Calculated properties

InSb (F-43m) at a substitutional Sc doping level of 4.5×10²⁰ cm⁻³ (In-site dopant fraction x = 3.12%), regular array of uncharged dopant atoms, r2SCAN+rVV10-optimized cell of the undoped host, spin-orbit effects omitted by TASK on r2SCAN geometries (remark: not checked against measurements) => number of free carriers per dopant in the host's bands 0.00
Si-segregated Rh(111)/Ti(0001) coincidence interface, 1 solute per 1.00 nm², 16:13 surface unit cell match, twist angle 13.9°, Ti strain 1.6% and 1.6% by GGA-PBEsol (remark: not checked against measurements; an idealized interface, with no sites tried inside the Ti; a lower structure may exist) => segregation energy from a substitutional site in bulk Rh (negative if bound) (most stable site) 0.02 eV
OH-terminated α-quartz SiO2(0001) with 9.7 OH nm⁻² as geminal silanols, S atom (bonded to O and Si of the surface) of reacted atomic S (turned into HOS (with OH from the slab, on Si)), θ = 0.70 nm⁻² by PBEsol ΔSCF on r2SCAN+rVV10 geometries (remark: not checked against measurements; other products may be lower) => core-level S 2p3/2 binding-energy shift (relative to S bonded to 2 H in gaseous H2S) -0.69 eV
6-atom Re cluster on bare β-Si3N4(0001), most stable three-dimensional or standing geometry by r2SCAN+rVV10 (remark: the surface is metastable, as it has a lower form) => shortest Re-Re distance within the cluster 2.24 Å, shortest distance to a surface N atom 1.99 Å, net Bader charge on the cluster 1.99 e, net Hirshfeld spin moment on the cluster 0.6 μB, adhesion energy against the free cluster frozen in this shape (positive if bound) 19.67 eV